r2SCAN+rVV10 gives the reaction SiH3(NiPr2) → SiH3* + NiPr2* (dissociative adsorption) on bare β-Si3N4(0001) (calculated in a cell of 1.50 square nanometers) a theoretical thin-slab band gap including surface states before the reaction of 2.87 eV. r2SCAN+rVV10 gives the reaction In(CH3)3(g) → In(CH3)2* + CH3* (dissociative adsorption; the two halves go to the two atoms of one dimer) at whichever two nearby dimer atoms give the lowest path (bare Si and bare Si) on clean 2×1-reconstructed Si(001) (calculated in a cell of 2.36 square nanometers) (remark: its k-points omit Γ, so the gap may be too wide) a theoretical thin-slab band gap including surface states before the reaction of 0.58 eV and a theoretical E_gap (thin slab, incl. surface states, products adsorbed) of 0.63 eV. HSE06-D3(BJ)//r2SCAN+rVV10 gives the etch step (*Ge)2(*GeF)SiF + HF(g) → (*Ge)(*GeF)SiF2 + *GeH (HF breaking the Si-Ge back bond) on (2×1)-reconstructed Si0.5Ge0.5(100) surface with each dimer atom terminated by one fluorine atom (reacting Si: initial d(Si-F) = 1.59 Å, d(Si-Ge) = 2.38, 2.38, 2.46 Å, 2.38 Å bond broken, 1.22 nm² supercell) (remark: its k-points omit Γ, so the gap may be too wide; one random arrangement of the alloy) a theoretical band gap of the thin slab before the reaction step, including surface states of 1.83 eV, a highest occupied level of the slab relative to the vacuum level before reaction of -7.37 eV, an E_LUMO − E_vac of the slab before reaction of -5.54 eV, a theoretical electronic band gap of the thin slab in the transition structure, with surface states included of 1.69 eV and a theoretical electronic gap of the thin slab model with surface-bound products, counting surface states of 1.92 eV. r2SCAN+rVV10 predicts that the reaction O-H* + SiH3Me → O-SiH2Me* + H2 (first ligand exchange) on amorphous SiO2 surface with 4.1 OH groups per square nanometer (calculated in a cell of 1.45 square nanometers) (remark: one patch of a glass that a learned potential made) has a theoretical thin-slab band gap including surface states before the reaction of 6.20 eV, a theoretical thin-slab band gap with surface states for the activated complex of 4.56 eV and a theoretical band gap of the thin slab after the reaction step (surface states included, any gas-phase product removed) of 6.19 eV. HSE06-D3(BJ)//r2SCAN+rVV10 predicts that the reaction BCl3 → BCl2* + Cl* (dissociative adsorption) on clean amorphous InGaZnO4 surface (calculated in a cell of 1.16 square nanometers) (remark: one patch of a glass that a learned potential made) has a theoretical thin-slab band gap including surface states before the reaction of 2.99 eV, a highest occupied level of the slab relative to the vacuum level before the reaction of -8.02 eV, a vacuum-referenced LUMO level of the slab prior to the reaction of -5.03 eV and a theoretical E_gap (thin slab, incl. surface states, products adsorbed) of 2.84 eV. HSE06-D3(BJ)//r2SCAN+rVV10 predicts that the etch step Br2(g) → Br (on 1 Mg) + Br (on 1 O) (Br2 breaking its Br-Br bond) on (100) face of MgO with no preadsorbed species (computational cell spanning 1.41 nm² in the surface plane) has a theoretical band gap of the thin slab before the reaction step, including surface states of 4.87 eV, a highest occupied level of the slab relative to the vacuum level before reaction of -6.11 eV, an E_LUMO − E_vac of the slab before reaction of -1.24 eV and a theoretical electronic band gap of the thin slab in the transition structure, with surface states included of 1.63 eV. HSE06-D3(BJ)//r2SCAN+rVV10 predicts that the etch step (*Ge)2(*GeH)Ge(OH) + HCl(g) → (*Ge)2(*GeH)GeCl + H2O(g) (HCl replacing OH) on Ge(100)-(2×1), with one OH and one H on each dimer, and every OH on the same side of the row (at the Ge that starts bonded to O at 1.80, Ge at 2.44, Ge at 2.45 and Ge at 2.52 Å, whose 1.80 Å bond breaks, 1.28 nm² cell) (remark: its k-points omit Γ, so the gap may be too wide; the saddle covers only a later part of the step) has a theoretical electronic band gap of the thin slab in the transition structure, with surface states included of 1.64 eV. HSE06-D3(BJ)//r2SCAN+rVV10 gives a neutral Sb atom on Si's site in strained H:Si(001)-2×1 (ε∥ = −1.5%) (calculated in a cell of 2.29 square nanometers) (remark: a state is metallic, and so sensitive to the k-mesh; its electronic state is in doubt; its k-points omit Γ, so the gap may be too wide) a theoretical gap of the thin slab with its surface states (with Sb in the ninth atomic layer) of 0.05 eV. r2SCAN+rVV10 gives the etch step Br2(g) → Br (on 1 O) + Br (on 1 Ti) (Br2 breaking its Br-Br bond) on bare anatase TiO2(101) (1.16 nm² cell) a theoretical band gap of the thin slab before the reaction step, including surface states of 2.89 eV, a theoretical electronic band gap of the thin slab in the transition structure, with surface states included of 1.37 eV and a theoretical electronic gap of the thin slab model with surface-bound products, counting surface states of 1.88 eV.